Crystal	Symmetry	Theory	Result
AlAg	#123	optB88-vdW	(ρλ)_c 7.954 10⁻¹⁶ Ω m²
RuO2	P42/mnm	PBEsol	(ρλ)_c 11.11 10⁻¹⁶ Ω m²
AlB2-type molybdenum diboride	-	PBEsol	(ρλ)_c 4.577 10⁻¹⁶ Ω m²
rutile iridium oxide	-	PBE	(ρλ)_c 15.97 10⁻¹⁶ Ω m²
LiAg	#123	PBEsol	(ρλ)_c 9.562 10⁻¹⁶ Ω m²
hcp cadmium	-	PBEsol	(ρλ)_c 10.80 10⁻¹⁶ Ω m²
In	I4/mmm	PBE	(ρλ)_c 7.880 10⁻¹⁶ Ω m²
AlNi	#123	PBE	(ρλ)_c 7.315 10⁻¹⁶ Ω m²
Li2Mg	#139	PBE	(ρλ)_c 10.06 10⁻¹⁶ Ω m²
ordered Al0.5In0.5	#123	r²SCAN	(ρλ)_c 5.131 10⁻¹⁶ Ω m²
beta-tin Si	I41/amd	PBEsol	(ρλ)_c 6.073 10⁻¹⁶ Ω m²
ordered Sn0.25Si0.75	#115	PBEsol	(ρλ)_c 6.981 10⁻¹⁶ Ω m²
titanium nitride	#139	PBE	(ρλ)_c 6.029 10⁻¹⁶ Ω m²
CoFe	#166	PBE	(ρλ)_c 7.597 10⁻¹⁶ Ω m²
NaLi5	#189	LDA	(ρλ)_c 11.02 10⁻¹⁶ Ω m²
RuPt	P4/mmm	PBEsol	(ρλ)_c 3.417 10⁻¹⁶ Ω m²
nitinol	#123	revTPSS	(ρλ)_c 5.183 10⁻¹⁶ Ω m²
hcp lithium	#194	PBE	(ρλ)_c 9.559 10⁻¹⁶ Ω m²
NiIr	#123	PBEsol	(ρλ)_c 5.274 10⁻¹⁶ Ω m²
hexagonal close-packed sodium	-	LDA	(ρλ)_c 13.86 10⁻¹⁶ Ω m²
white tin (tin)	-	PBEsol	(ρλ)_c 9.220 10⁻¹⁶ Ω m²
hcp yttrium	#194	PBEsol	(ρλ)_c 6.149 10⁻¹⁶ Ω m²
ScRu	#166	PBE	(ρλ)_c 6.271 10⁻¹⁶ Ω m²
Na2Li	#164	WC	(ρλ)_c 14.33 10⁻¹⁶ Ω m²; enthalpy of mixing ΔH_mix with respect to pure Im-3m lithium and Im-3m sodium 37.37 meV per atom
RuTi	#166	PBEsol	(ρλ)_c 14.58 10⁻¹⁶ Ω m²
IrPd	#123	PBEsol	(ρλ)_c 4.683 10⁻¹⁶ Ω m²; enthalpy of mixing ΔH_mix with respect to pure Fm-3m palladium and Fm-3m iridium 175.0 meV per atom
IrPt	#123	r²SCAN	(ρλ)_c 3.654 10⁻¹⁶ Ω m²
hexagonal hafnium diboride	-	PBEsol	(ρλ)_c 22.92 10⁻¹⁶ Ω m²
hafnium carbide	#139	PBEsol	(ρλ)_c 28.49 10⁻¹⁶ Ω m²